| crystal | symmetry | system | method | remark | enthalpy of formation [eV/atom] |
|---|---|---|---|---|---|
| TaS5 | P21/m | sheet, 1 layer | r2SCAN | doubtful: it includes the strain energy of another functional's geometry | -0.5 |
| monoclinic Sc<sub>6</sub>Zr<sub>2</sub>O | C2/m, #12 | - | r2SCAN | - | -0.7 |
| orthorhombic perovskite LaInO<sub>3</sub> | - | - | PBEsol | - | -2.6 |
| hexagonal perovskite Ba<sub>5</sub>Nb<sub>4</sub>O<sub>15</sub> | - | - | r2SCAN+rVV10 | doubtful: it includes the strain energy of another functional's geometry | -3.2 |
| monoclinic Zn<sub>3</sub>Ta<sub>2</sub>O<sub>8</sub> | C2/c, #15 | - | LDA | doubtful: it includes the strain energy of another functional's geometry | -2.5 |
| monoclinic ordered As<sub>2</sub>S<sub>1.5</sub>Te<sub>1.5</sub> | Cm, #8 | ultrathin sheet, 1 monolayer | r2SCAN+D3(BJ) | doubtful: it includes the strain energy of another functional's geometry | 0.0 |
| ThNiAl | P-62m | - | rVV10 | doubtful: it includes the strain energy of another functional's geometry | -0.6 |
| ZrSnS4 | P21 | - | r2SCAN | - | -1.0 |